First-principles data

Formula  Symmetry  Method  Remark  Energy of mixing from Ba2LaRuO6 and Sr2LaRuO6 in the R-3 structure [meV/atom]
BaSrLaRuO6  R3  rSCAN  not the ground state; doubtful: it includes the strain energy of another functional's geometry  8.219